First-principles data

compound  case  theory  remark  result
adsorbate-free InAs(110)  neutral P atom on As's site, lateral cell area of 1.57 nm²  ωB97M-V//r2SCAN+rVV10  r2SCAN+rVV10 missed its lab check  segregation energy from the sixth atomic layer to the top atomic layer (negative if favourable) 0.17 eV; segregation energy from the sixth atomic layer to the second atomic layer (negative if favourable) 0.00 eV; segregation energy from the sixth atomic layer to the third atomic layer (negative if favourable) 0.03 eV; segregation energy from the sixth atomic layer to the fourth atomic layer (negative if favourable) 0.00 eV
adsorbate-free AlSb(110)  neutral Zn atom on Al's site, lateral cell area of 1.61 nm²  RPBE//r2SCAN+rVV10  r2SCAN+rVV10 missed its lab check  segregation energy from the sixth atomic layer to the top atomic layer (negative if favourable) -0.30 eV; segregation energy from the sixth atomic layer to the second atomic layer (negative if favourable) 0.04 eV; segregation energy from the sixth atomic layer to the third atomic layer (negative if favourable) 0.02 eV; segregation energy from the sixth atomic layer to the fourth atomic layer (negative if favourable) 0.00 eV
Cl-covered Si(110)  neutral Bi atom on Si's site, 1.25 nm² cell  HSE06-D3(BJ)//r2SCAN+rVV10  r2SCAN+rVV10 missed its lab check; includes the strain of a crowded layer; its electronic state is in doubt  segregation energy from the sixth atomic layer to the top atomic layer (negative if favourable) -0.04 eV; segregation energy from the sixth atomic layer to the second atomic layer (negative if favourable) 0.11 eV; segregation energy from the sixth atomic layer to the third atomic layer (negative if favourable) 0.03 eV; segregation energy from the sixth atomic layer to the fourth atomic layer (negative if favourable) -0.03 eV; segregation energy from the sixth atomic layer to the top atomic layer, with that site's Cl gone to the gas as ½ Cl2 (negative if favourable) -0.11 eV
adsorbate-free InN(101̄0)  neutral P atom on N's site, lateral cell area of 1.61 nm²  HSE06-D3(BJ)//r2SCAN+rVV10  r2SCAN+rVV10 missed its lab check  segregation energy from the sixth atomic layer to the top atomic layer (negative if favourable) -1.50 eV; segregation energy from the sixth atomic layer to the second atomic layer (negative if favourable) -0.24 eV; segregation energy from the sixth atomic layer to the third atomic layer (negative if favourable) -0.22 eV; segregation energy from the sixth atomic layer to the fourth atomic layer (negative if favourable) -0.02 eV
adsorbate-free AlN(101̄0)  neutral Ca atom on Al's site, lateral cell area of 1.23 nm²  rev-vdW-DF2//r2SCAN+rVV10  r2SCAN+rVV10 missed its lab check; includes a rearrangement of the surface  segregation energy from the sixth atomic layer to the top atomic layer (negative if favourable) -3.16 eV; segregation energy from the sixth atomic layer to the second atomic layer (negative if favourable) -0.49 eV; segregation energy from the sixth atomic layer to the third atomic layer (negative if favourable) -0.55 eV; segregation energy from the sixth atomic layer to the fourth atomic layer (negative if favourable) -0.27 eV
adsorbate-free AlSb(110)  neutral Ge atom on Al's site, lateral cell area of 1.61 nm²  rev-vdW-DF2//r2SCAN+rVV10  r2SCAN+rVV10 missed its lab check  segregation energy from the sixth atomic layer to the top atomic layer (negative if favourable) -0.53 eV; segregation energy from the sixth atomic layer to the second atomic layer (negative if favourable) -0.11 eV; segregation energy from the sixth atomic layer to the third atomic layer (negative if favourable) -0.14 eV; segregation energy from the sixth atomic layer to the fourth atomic layer (negative if favourable) -0.02 eV
Ge(110)-Cl surface  neutral Pb atom on Ge's site, lateral cell area of 1.36 nm²  r2SCAN+rVV10  this method missed its lab check; includes the strain of a crowded layer  segregation energy from the sixth atomic layer to the top atomic layer (negative if favourable) -0.01 eV; segregation energy from the sixth atomic layer to the second atomic layer (negative if favourable) -0.14 eV; segregation energy from the sixth atomic layer to the third atomic layer (negative if favourable) -0.08 eV; segregation energy from the sixth atomic layer to the fourth atomic layer (negative if favourable) -0.05 eV
adsorbate-free InP(110)  neutral Be atom on In's site, lateral cell area of 1.47 nm²  RPBE//r2SCAN+rVV10  r2SCAN+rVV10 missed its lab check; may include the trapping of the dopant's carrier  segregation energy from the sixth atomic layer to the top atomic layer (negative if favourable) 0.07 eV; segregation energy from the sixth atomic layer to the second atomic layer (negative if favourable) 0.06 eV; segregation energy from the sixth atomic layer to the third atomic layer (negative if favourable) -0.02 eV; segregation energy from the sixth atomic layer to the fourth atomic layer (negative if favourable) -0.01 eV